We ran r²SCAN+rVV10 on the etch step (*O)3Si(OH) + HF(g) + H2O(g) → (*O)3SiF + H2O(g) + H2O(g) (HF replacing OH, with H2O as the proton's relay) on amorphous SiO2 with a free OH density of 1.4 nm⁻² (reacting Si initially has O nearest neighbors at 1.62, 1.63, 1.65 and 1.66 Å and loses its bond to the one at 1.62 Å, 1.45 nm² cell) (remark: not checked against measurements; one patch of a glass that a learned potential made; one site of one small amorphous model; the surface is metastable, as it has a lower form) and found that its total adsorption energy of the two co-adsorbed reactants (negative for exothermic adsorption) is -1.34 eV, its overall reaction energy (isolated reactants to isolated products) is -0.40 eV, its reaction energy before product desorption (relative to isolated reactants) is -1.20 eV and its energy cost of releasing both volatile products from the surface into the gas phase is 0.80 eV.